compound & space group & case & method & remark & result \\
\hline
Au4Si & I-42m & (110) surface, 4.0 Å film & DFT (r2SCAN) & - & γ_surf 0.90 J/m^2 \\
Mo2Nb2S3Se5 & Cm & two-dimensional structure, number of layers: 1 & HISS & doubtful & CBM depth below vacuum 5.74 eV \\